clean InP(110), reaction Zn (adatom) + In (top layer) → Zn (top layer) + In (adatom) (incorporation of an adatom), 1.47 nm² cell / RPBE//r2SCAN+rVV10 (remark: not checked against measurements) / E_inc (negative = favorable): -0.64 eV
bare InAs(110) surface, reaction Bi (adatom) + As (top layer) → Bi (top layer) + As (adatom) (incorporation of an adatom), cell cross-section 1.57 nm² parallel to the surface / rev-vdW-DF2//r2SCAN+rVV10 (remark: not checked against measurements) / E_inc (negative = favorable): 0.42 eV
clean Si(001)-2×1, with its top layer of As, reaction S (adatom) + As (top layer) → S (top layer) + As (adatom) (incorporation of an adatom), 2.36 nm² cell / ωB97M-V//r2SCAN+rVV10 (remark: not checked against measurements; includes a rearrangement of the surface) / E_inc (negative = favorable): 0.74 eV
bare InAs(110) surface, reaction Zn (adatom) + In (top layer) → Zn (top layer) + In (adatom) (incorporation of an adatom), cell cross-section 1.57 nm² parallel to the surface / ωB97M-V//r2SCAN+rVV10 (remark: not checked against measurements) / E_inc (negative = favorable): -0.44 eV